DFT results

AlGeTe3, neutral Te vacancy in a sheet, 40-site supercell
functional: HSEsol
calculated maximum gap around the Fermi energy: 1.753 eV
calculated energy separation between the highest filled and lowest empty states: 1.753 eV

CdHgTe2 in P3m1, In substituting for Cd (site 3 of 3), 1 in 9
functional: r2SCAN+D3(BJ)+SOC
remark: doubtful: it includes the strain energy of another functional's geometry
ΔE_sub: 0.65 eV

orthorhombic Ba2Au4Sn3Sb in C222, no. 21, Cs atom occupying a Ba lattice site, sublattice concentration 1/6
functional: PET-MAD-S 1.6 (machine-learned potential)
ΔE_sub: 2.05 eV

TiCu3Ni2 in R3m
functional: OFR2
mean atomic volume: 11.9 Å^3/atom

rhombohedral SnAs in R3m, no. 160, two-dimensional (2D) nanosheet, 2-layer stack
functional: HSEsol+SOC
calculated Eg (direct): 1.096 eV

trigonal Cs2SeO3 in P-3m1, no. 164
functional: HSE06 hybrid DFT
formation energy per atom: -1.49 eV/atom

VCu2, (101) film, about 10 Å thick ({331} on the underlying cubic axes)
functional: optPBE-vdW
electron work function: 4.66 eV

Ca2Pt2Pd2P3 in I-4m2, (100) surface, 8.2 Å film
functional: HSE06 hybrid DFT
remark: doubtful: it includes the strain energy of another functional's geometry
γ_surf: 1.31 J/m^2

Sr2Ga2Ge in C2/m, (010) surface, 8.4 Å film
functional: HSE06 hybrid DFT
calculated energy gap: 0.00 eV

monoclinic Sc3Hf2Ti3N8 in C2/m, no. 12
functional: DFT (PBEsol)
calculated energy gap: 0.00 eV

1T-VS2, Sb atom occupying a S lattice site, sublattice concentration 1/18
functional: DFT-LDA
remark: doubtful: it includes the strain energy of another functional's geometry
ΔE_sub: 1.59 eV

monoclinic Ba2AgCu in P21/m, no. 11
functional: r2SCAN meta-GGA
shortest interatomic contact: 2.750 angstrom

monoclinic Ba2GeO2Te2 in P21/m, no. 11, (010) surface plane, film thickness 12.8 Å
functional: DFT (PBEsol)
ionisation energy: 5.04 eV

In2BiO2 in Fmmm
functional: DFT-LDA
density of states N(E) averaged over approximately EF ± 0.4 eV: 0.309 states/eV per atom

monoclinic Mo2P3As in Cm, no. 8, (010) surface plane, film thickness 6.3 Å
functional: BEEF-vdW
density of states N(E) averaged over approximately EF ± 0.2 eV: 0.842 states/eV per atom

tetragonal RuRh4Al5 in P4/mmm, no. 123, (110) surface plane, film thickness 4.2 Å
functional: BEEF-vdW
density of states N(E) averaged over approximately EF ± 0.2 eV: 0.669 states/eV per atom